Computed values

compound, symmetry, case, functional, result
Ta2V4FeIr intermetallic, Pm, -, BLYP, density of states within about 0.2 eV of the Fermi energy 0.730 states/eV per atom
rutile-type ruthenium dioxide, -, "ε_biax = +1% in the (110) plane, all other strains zero", WC, density of states within about 0.2 eV of the Fermi energy 0.599 states/eV per atom
TiVGe2 (titanium vanadium germanide), Pmm2, -, DFT-PBEsol, density of states within about 0.2 eV of the Fermi energy 0.636 states/eV per atom; average band velocity magnitude at E_F 4.020 10⁵ m/s; polycrystalline shear modulus in the Voigt-Reuss-Hill approximation 64.87 GPa; Young's modulus E in the Hill approximation 170.0 GPa; Poisson's ratio (Hill) 0.310; longitudinal sound speed in the polycrystalline material 5.871 km s⁻¹
Hf5Pd3 intermetallic, P4/mmm, -, BEEF-vdW, density of states within about 0.2 eV of the Fermi energy 0.884 states/eV per atom
CaScSb2 (calcium scandium antimonide), I4/mmm, +2.4% (001) biaxial strain, DFT (LDA), density of states within about 0.2 eV of the Fermi energy 0.695 states/eV per atom; average in-plane stress (tensile positive) 2.172 GPa
RuCo2NiGe2, P3m1, on the lattice of RuCo2NiSi2, GAM, density of states within about 0.2 eV of the Fermi energy 0.829 states/eV per atom; spin polarisation in the vicinity of the Fermi level -42.24 %; maximum site-projected spin moment 0.527 Bohr magnetons
Ti4GaAlN2 (titanium gallium aluminum nitride), P-6m2, -, DFT (LDA), density of states within about 0.2 eV of the Fermi energy 0.434 states/eV per atom
NbW4Mo2 intermetallic, Cm, +3% (001) biaxial strain, DFT-PBEsol, density of states within about 0.2 eV of the Fermi energy 0.428 states/eV per atom; strain-induced change in total energy 40.65 meV atom⁻¹; average in-plane stress (tensile positive) 13.37 GPa